We ran r²SCAN+rVV10 on Mn_4 on TiN(111):O, with O in all sites of the next N layer (lowest-energy non-flat-lying structure) (remark: an idealized termination) and found that its shortest Mn-Mn distance within the cluster is 2.68 Å, its shortest distance to a surface O atom is 2.06 Å, its net Bader charge on the cluster is 2.91 e, its net Hirshfeld spin moment on the cluster is 10.7 μB and its adhesion energy against the free cluster frozen in this shape (positive if bound) is 6.74 eV. When a cluster of 3 manganese atoms on a bare (10-10)-oriented wurtzite ZnO substrate (lowest-energy non-flat-lying structure) is calculated with r²SCAN+rVV10, the shortest Mn-Mn distance within the cluster is 2.57 Å, the shortest distance to a surface O atom is 2.03 Å, the net Bader charge on the cluster is 1.62 e, the net Hirshfeld spin moment on the cluster is 4.1 μB and the adhesion energy against the free cluster frozen in this shape (positive if bound) is 5.59 eV. We ran r²SCAN+rVV10 on Mn_3 cluster on the hydroxylated (-111) surface of monoclinic HfO2 with 2.3 nm⁻² terminal OH and 2.3 nm⁻² bridging OH (lowest-energy non-flat-lying structure) and found that its shortest Mn-Mn distance within the cluster is 2.62 Å, its shortest distance to a surface O atom is 2.04 Å, its net Bader charge on the cluster is 0.71 e, its net Hirshfeld spin moment on the cluster is 4.9 μB and its adhesion energy against the free cluster frozen in this shape (positive if bound) is 2.80 eV.